When Y2Ni3CuP4 (No. 115) is calculated with DFT (r2SCAN), the 4d-projected local density of states at the Fermi level per eV per yttrium atom is 0.25, the 3d-projected local density of states at the Fermi level per eV per nickel atom is 0.39, the 3d-projected local density of states at the Fermi level per eV per copper atom is 0.11 and the 3p-projected local density of states at the Fermi level per eV per phosphorus atom is 0.23.
We ran DFT (r2SCAN) on Ba2Zn7Ga (No. 115) and found that its imaginary part of the dielectric constant due to interband transitions at 3 eV is 8.8 and its imaginary part of the dielectric constant due to interband transitions at 5 eV is 4.4.
We ran r2SCAN+rVV10 on C6H12N2O5 (C2/c) and found that its formation energy from the elements is -0.54 eV per atom.
When Ta3MoGa2C2 (P3m1) is calculated with DFT (r2SCAN), the shear modulus G is 115 GPa, the elastic modulus is 292 GPa, the transverse contraction ratio is 0.27, the ρ is 11.9 g/cm3, the modulus of hydrostatic compression is 207 GPa and the AU is 0.52.
We ran r2SCAN + SOC on C12H13ClN2O4 (No. 4) and found that its r2SCAN+SOC band gap is 3.09 eV.
When C4H8BF4LiO (No. 14) is calculated with r2SCAN+rVV10, the EFG Vzz (Li) is -0.114 ×10²¹ V/m², the ηQ(Li) is 0.34, the Li quadrupolar coupling constant CQ (absolute value) is 0.110 MHz, the highest-frequency Li NQR line is 0.056 MHz, the EFG Vzz (B) is -0.51 ×10²¹ V/m² and the ηQ(B) is 0.21.
We ran DFT (r2SCAN) on Cs2SnI5Cl (I4mm) and found that its r2SCAN Eg w/o SOC is 0.51 eV.
When Ca2ZnGe3 (No. 25) is calculated with DFT (r2SCAN), the formation energy from the elements is -0.53 eV per atom.